First-principles data

crystal; space group; functional; calculated band gap [eV]
Cu2InAlTe4; I-42m; DD-r²SCANH with spin-orbit coupling; 1.0